wurtzite ZnO (P63mc), Al on Zn's site next to N on O's site, charge 0, Cs symmetry, local vibrational mode: the 4th highest of 9; r²SCAN; proportion of the vibrational mode's kinetic energy carried by an O neighbour 1.81 Å away from the Al of the defect (greatest share of 3 such neighbours): 0.30; mode kinetic energy fraction on O at 1.81 Å from the defect Al atom (2nd highest value among 3 such neighbors): 0.28; proportion of the vibrational mode's kinetic energy carried by an O neighbour 1.81 Å away from the Al of the defect (3rd greatest share of 3 such neighbours): 0.21; fraction of the mode's kinetic energy localized on the defect's Al atom: 0.10; fraction of the mode's kinetic energy localized on the defect's N atom: 0.04
Ge(100)(2×1) with two Br atoms per dimer (one on each Ge), etch step (*Ge)2GeBr2 + HF(g) → (*Ge)GeBr2F + *GeH (HF breaking the Ge-Ge back bond; once the site has reacted with 1 Br2), 1.28 nm² surface cell; RPBE//r2SCAN+rVV10 (remark: r2SCAN+rVV10 missed its lab check on barriers; a barrierless path may exist; a higher saddle may lie on the way; a ligand bridges two atoms, which the equation doesn't show; includes the strain of a crowded layer; other bonds change too; the saddle covers only a later part of the step; the saddle covers only part of the step); reverse activation barrier: 0.07 eV
tantalum adatom on the aluminum-terminated (101) face of D022-type Al<sub>3</sub>Ta, unreconstructed surface, lowest-energy termination; r2SCAN + transition-state theory with r2SCAN vibrations (remark: this method missed its lab check on pure metals' adatoms; its lowest form is Ta on Al's site plus Al adatom; a lower path may exist; this ideal face wouldn't be stable in equilibrium); base-10 logarithm of the defect diffusion coefficient (cm²/s) across [010] at 300 °C: -23.6; log10(δD_s / cm³ s⁻¹) at 100 °C across [010], stoichiometric crystal: -45.6; log10(δD_s / cm³ s⁻¹) at 300 °C across [010], stoichiometric crystal: -33.3; log10(δD_s / cm³ s⁻¹) at 400 °C across [010], stoichiometric crystal: -29.9
rutile germania, nitrogen atom occupying an oxygen lattice site, μ<sub>i</sub> = μ<sub>i</sub>(pure element) for every species; HSE (remark: not checked against measurements); formation energy (E<sub>F</sub> = E<sub>g</sub>/2): 4.43 eV; equilibrium charge state for a mid-gap Fermi level: 0.00 e; defect formation energy ΔH<sub>D</sub>,q (q = 0, E<sub>F</sub> = E<sub>V</sub>): 4.43 eV; defect formation energy ΔH<sub>D</sub>,q (q = -1, E<sub>F</sub> = E<sub>V</sub>): 6.64 eV
gallium(III) nitride, vacancy on the gallium sublattice, charge -2, spin 1/2, about Cs symmetry, nucleus: Ga with 4 N at 1.85 to 1.98 Å, 3.86 Å from the atom with the most spin, mean of 2 alike; DD-PBE0 on HSE06 geometries; ⁶⁹Ga quadrupolar coupling constant C<sub>Q</sub>: -30.1 MHz; spin density integrated over the atom's Voronoi cell: -0.001 electrons
thermal atomic layer deposition of TiSi<sub>2</sub> from Ti(C<sub>6</sub>H<sub>6</sub>)<sub>2</sub> and then SiH<sub>3</sub>CH<sub>3</sub> on the silicon-terminated C54-TiSi<sub>2</sub>(111) surface, doses: 10 Pa for 2 s then 100 Pa for 10 s, with 5 s purges; a mean-field microkinetic model on optB88-vdW//rev-vdW-DF2 (worse than guessing on published processes) (remark: this model missed its lab check; the model has no sink for the precursor's carbon, so any that stays limits growth; saturation is unsure, as dense layers rebuild the surface; no growth of TiSi2, with solid C favoured; that may be false, as this functional puts deposition too far uphill; not yet steady); net growth per cycle (GPC) of Si at 300 °C: 0.00 atoms/nm²; net growth per cycle (GPC) of Ti at 300 °C: 0.00 atoms/nm²
Gd-substituted polar orthorhombic Hf<sub>0.5</sub>Zr<sub>0.5</sub>O<sub>2</sub> with Gd on 6.25% of cation sites and 1.56% of the O sites vacant to compensate it, (111) film, +1% biaxial strain, Hf<sub>15</sub>Zr<sub>15</sub>Gd<sub>2</sub>O<sub>63</sub> SQS cell, homogeneous polarization switching with polar and spacer layers interchanged; DFT-LDA (remark: not checked against measurements); energy barrier to polarisation reversal, ΔE<sub>b</sub>: 35.5 meV per formula unit; end-point energy difference of the switching path (final minus initial) at fixed dopant arrangement: 17.3 meV per formula unit; ferroelectric polarization P<sub>s</sub> along c, half of the total reversal 2P_s: 48.3 μC/cm²
Me2O adsorbed on α-cristobalite SiO2(101) with 4.9 single silanols per nm², undissociated, 0.61 molecules/nm²; HSE06-D3//r2SCAN+rVV10 (remark: the same calculation in r2SCAN+rVV10 missed its lab check); E<sub>ad</sub> (negative values indicate attraction to the surface): -0.63 eV
O-loss channel forming OH⁻ in DEA to gaseous HO<sub>2</sub>, parent molecule: hydroperoxyl radical; B2GP-PLYP-D3(BJ)//ωB97X-D3(BJ) (remark: not checked against measurements); 0 K thermochemical threshold energy: 0.90 eV
amorphous Si3N4, reaction Si-N + H2 → Si-H + H-N of one molecule with one Si-N bond, at one 1.79 Å bond picked for a low transition state, with the attacked Si bonded to 4 N, and the leaving N to 3 Si at angles of 108° and 123° to the bond; r2SCAN on r2SCAN+rVV10 geometries (remark: barely checked against measurements; a learned potential made the glass; other bonds change too; probably about 0.2 eV too low, to judge by coupled cluster on molecules); E<sub>TS</sub> (vs. free gas + empty glass): 1.61 eV; activation energy E<sub>a</sub> from the lowest-energy pre-reaction state at the bond: 0.64 eV
decomposition of surface-bound CH<sub>2</sub>C(CH)OH to surface-bound CH<sub>2</sub>C(CH)O and hydrogen adatom on Ru(10-11); harmonic transition-state theory on RPBE//rev-vdW-DF2; log10(k<sub>f</sub>/s⁻¹) at 200 °C: 4.9; log10(k<sub>f</sub>/s⁻¹) at 300 °C: 6.3; log10(k<sub>f</sub>/s⁻¹) at 400 °C: 7.3; log10 k<sub>b</sub> (s⁻¹ per site, unit coverages) at 300 °C: 3.6
the aqueous cleavage of the Si-Cl bond of SiCl(OH)2-Cl by water (helped by HF), 3 further explicit waters, etchant at 1 mol/L, associative path; DLPNO-CCSD(T)/CBS//B3LYP-D4 plus ωB97M-V/SMD solvation (remark: this method missed its lab check; the change with temperature is unreliable); log10 k (Eyring, per bond, k in s⁻¹, 80 °C, 1 M etchant): 3.9
dissociative electron attachment to gas-phase PtCl₄ yielding PtCl₃⁻ + Cl; CCSD(T)//ωB97X-D3(BJ) (remark: not checked against measurements); 0 K thermochemical threshold energy: -2.54 eV
silicon, diffusion of interstitial lithium, path: the lowest for long-range travel, charge +1; GGA-PBEsol; migration barrier E<sub>m</sub>: 0.63 eV
Rh(CO)<sub>3</sub>⁺ formation from gaseous RhH(CO)<sub>3</sub>⁺ by neutral loss of H; ωB97M-V//ωB97X-D3(BJ) (remark: not checked against measurements); dissociation energy at 0 K: 2.15 eV
isolated In⁰–Pb⁰ atom pair, lowest potential curve found, separated-atom asymptote set to zero; scalar-relativistic CCSD(T) (remark: not checked against measurements; lacks spin-orbit coupling, which matters here); interaction energy at a separation of 2 Å: 3.861 eV; interaction energy at a separation of 2.2 Å: 0.791 eV; interaction energy at a separation of 2.4 Å: -0.870 eV; interaction energy at a separation of 2.6 Å: -1.588 eV